Simulation summary

At the r2SCAN level, Sc2S (space group P4/nmm) shows a net moment of 0.12 μB/atom.
According to r2SCAN, Pd2S3 (space group Pmmn) has a net moment of 0.00 μB/atom.